Calculated properties

Q: What does r2SCAN+rVV10 give for Tl2TcBrCl6 [P1]?
A: The Nv at 300 K is 2.3e+20 cm^-3, the separation of the two highest valence bands in the VBM spin channel is 0.61 eV and the energy separation between the spin-up and spin-down valence-band maxima is 0.26 eV.

Task: estimate the r2SCAN+U result for Li3NiMn3O8 [P-1].
Answer: Nv at 300 K 3.4e+19 cm^-3, separation of the two highest valence bands in the VBM spin channel 1.42 eV and energy separation between the spin-up and spin-down valence-band maxima 0.45 eV

Task: estimate the r2SCAN+U result for Tl2BaFe3F12 [C2/m].
Answer: Nv at 300 K 1.1e+21 cm^-3, separation of the two highest valence bands in the VBM spin channel 2.27 eV and energy separation between the spin-up and spin-down valence-band maxima 1.58 eV

Q: What does DFT (r2SCAN) give for NaGdFeH6 [F-43m]?
A: The Nv at 300 K is 7.6e+21 cm^-3, the separation of the two highest valence bands in the VBM spin channel is 0.00 eV and the energy separation between the spin-up and spin-down valence-band maxima is 0.06 eV.